crystal & case & functional & remark & log₁₀ of the desorption rate coefficient in s⁻¹ at 200 °C & log₁₀ of the desorption rate coefficient in s⁻¹ at 300 °C & log₁₀ of the desorption rate coefficient in s⁻¹ at 400 °C \\
\hline
O$_{2}$/HfSi(210) adsorption system (Si-terminated surface, crystal axes chosen so that b < c < a) & - & detailed balance with unit sticking on r²SCAN+rVV10//rev-vdW-DF2 & the same calculation in rev-vdW-DF2 missed its lab check on binding energies; some starts fell apart, so it may be short-lived & -12.6 & -7.6 & -4.2 \\
N$_{2}$O on Pt(111) & - & detailed balance with unit sticking on rev-vdW-DF2 & this method missed its lab check on binding energies & 13.1 & 13.3 & 13.5 \\
BH2OH adsorbed on Mo(111) & - & detailed balance with unit sticking on rev-vdW-DF2 & this method missed its lab check on binding energies & -3.1 & 0.4 & 2.9 \\
CpH adsorbed on Si-terminated NiSi2(111) & - & detailed balance with unit sticking on rev-vdW-DF2 & this method missed its lab check on binding energies & 3.5 & 6.1 & 7.8 \\
RuO3 adsorbed on Ru(10-11) & - & detailed balance with unit sticking on rev-vdW-DF2 & this method missed its lab check on binding energies & -41.2 & -30.8 & -23.5 \\
HfN(100) slab, Hf/N-terminated, with adsorbed atomic Br & - & detailed balance with unit sticking on optB88-vdW//rev-vdW-DF2 & the same calculation in rev-vdW-DF2 missed its lab check on binding energies; the program warned about an electronic state & -32.0 & -24.0 & -18.4 \\
CH2NH adsorbed on Si-terminated CoSi2(111) & - & detailed balance with unit sticking on rev-vdW-DF2 & this method missed its lab check on binding energies & 1.5 & 4.3 & 6.3 \\
C2H4 adsorbed on Rh(211) & - & detailed balance with unit sticking on optB88-vdW//rev-vdW-DF2 & the same calculation in rev-vdW-DF2 missed its lab check on binding energies & 0.1 & 2.9 & 4.8 \\
CH$_{3}$CHNCH$_{3}$ on Si-terminated RhSi(011) (MnP prototype, axes b < a < c) & - & detailed balance with unit sticking on rev-vdW-DF2 & this method missed its lab check on binding energies & 1.2 & 3.9 & 5.8 \\
SiF2 adsorbed on Si-terminated TaSi2(10-12) & - & detailed balance with unit sticking on optB88-vdW//rev-vdW-DF2 & the same calculation in rev-vdW-DF2 missed its lab check on binding energies & -0.7 & 2.2 & 4.3 \\
cyclo[CH$_{2}$CH$_{2}$CH$_{2}$CH$_{2}$CH$_{2}$] adsorbate on the Si-terminated (112) facet of tetragonal MoSi$_{2}$ & - & detailed balance with unit sticking on optB88-vdW//rev-vdW-DF2 & the same calculation in rev-vdW-DF2 missed its lab check on binding energies & 10.6 & 11.4 & 12.0 \\
AlH$_{3}$ adsorbate on RuAl(100), Al-terminated & - & detailed balance with unit sticking on RPBE//rev-vdW-DF2 & the same calculation in rev-vdW-DF2 missed its lab check on binding energies & -3.7 & -0.2 & 2.3 \\
CH$_{3}$Cl adsorbate on (021)-oriented C49 TiSi$_{2}$ terminated by its Si plane (lattice constants a < c < b) & - & detailed balance with unit sticking on r²SCAN+rVV10//rev-vdW-DF2 & the same calculation in rev-vdW-DF2 missed its lab check on binding energies & 11.7 & 12.0 & 12.2 \\
SiCl(CH3)3 adsorbed on Ir(111) & - & detailed balance with unit sticking on optB88-vdW//rev-vdW-DF2 & the same calculation in rev-vdW-DF2 missed its lab check on binding energies & 9.0 & 10.1 & 10.9 \\
Al(C$_{2}$H$_{5}$)F$_{2}$/NiAl(110) with mixed Al/Ni termination & - & detailed balance with unit sticking on RPBE//rev-vdW-DF2 & the same calculation in rev-vdW-DF2 missed its lab check on binding energies & 8.4 & 10.0 & 11.1 \\
HBr on W(110) & - & detailed balance with unit sticking on r²SCAN+rVV10//rev-vdW-DF2 & the same calculation in rev-vdW-DF2 missed its lab check on binding energies & 9.3 & 10.1 & 10.7 \\
Si$_{3}$H$_{8}$ adspecies on the Si-terminated (011) surface of IrSi (cell axes b < a < c) & - & detailed balance with unit sticking on optB88-vdW//rev-vdW-DF2 & the same calculation in rev-vdW-DF2 missed its lab check on binding energies; some starts fell apart, so it may be short-lived & 10.4 & 11.5 & 12.2 \\
cyclo[CH$_{2}$CH$_{2}$CH$_{2}$CH$_{2}$CH$_{2}$CH$_{2}$] adsorbate on the Ru/Si-terminated (110) facet of RuSi (CsCl type) & - & detailed balance with unit sticking on optB88-vdW//rev-vdW-DF2 & the same calculation in rev-vdW-DF2 missed its lab check on binding energies & 9.0 & 10.1 & 10.8 \\
Br* on Al-terminated γ-TiAl(110) & - & detailed balance with unit sticking on optB88-vdW//rev-vdW-DF2 & the same calculation in rev-vdW-DF2 missed its lab check on binding energies & -19.1 & -13.3 & -9.3 \\
SiI$_{3}$N(C(CH$_{3}$)(NCH$_{3}$))(CH$_{3}$) on Ni/Si-terminated NiSi(111) & - & detailed balance with unit sticking on optB88-vdW//rev-vdW-DF2 & the same calculation in rev-vdW-DF2 missed its lab check on binding energies; a lower, chelated state may have been missed; some starts fell apart, so it may be short-lived & 6.9 & 9.3 & 10.9 \\
AlFI$_{2}$/CoAl(110) with mixed Al/Co termination & - & detailed balance with unit sticking on rev-vdW-DF2 & this method missed its lab check on binding energies; an adsorbate has partly split; some starts fell apart, so it may be short-lived & -19.1 & -12.8 & -8.4 \\
CpH adsorbed on Sc/Si-terminated ScSi(010) (axes c < a < b) & - & detailed balance with unit sticking on r²SCAN+rVV10//rev-vdW-DF2 & the same calculation in rev-vdW-DF2 missed its lab check on binding energies & 0.9 & 3.7 & 5.6 \\
Cu(P(CH3)3)(acac) adsorbed on Al-terminated θ-CuAl2(001) & acac: acetylacetonate & detailed balance with unit sticking on r²SCAN+rVV10//rev-vdW-DF2 & the same calculation in rev-vdW-DF2 missed its lab check on binding energies; a bond is so stretched that an adsorbate may be little more than its pieces & -21.6 & -14.2 & -9.1 \\
C$_{2}$H$_{2}$/Ti$_{5}$Si$_{3}$(0001) with mixed Si/Ti termination & - & detailed balance with unit sticking on rev-vdW-DF2 & this method missed its lab check on binding energies; the program warned about an electronic state & -28.9 & -20.9 & -15.2 \\
RhF$_{4}$/RhAl(110) with mixed Al/Rh termination & - & detailed balance with unit sticking on r²SCAN+rVV10//rev-vdW-DF2 & the same calculation in rev-vdW-DF2 missed its lab check on binding energies & -53.6 & -41.1 & -32.3 \\
Al(N(CH3)2)Cl2 adsorbed on Al/Ir-terminated IrAl(110) & - & detailed balance with unit sticking on rev-vdW-DF2 & this method missed its lab check on binding energies & -8.1 & -3.5 & -0.3 \\
AlH2Cl adsorbed on Al-terminated Al3Ta(110) & - & detailed balance with unit sticking on optB88-vdW//rev-vdW-DF2 & the same calculation in rev-vdW-DF2 missed its lab check on binding energies & -4.0 & -0.4 & 2.2 \\
Al(CH$_{3}$CH(CH$_{2}$)CH$_{3}$)2Cl adsorbate on the (111) face of Al$_{3}$Sc terminated by aluminum and scandium & - & detailed balance with unit sticking on rev-vdW-DF2 & this method missed its lab check on binding energies & -1.0 & 2.5 & 4.9 \\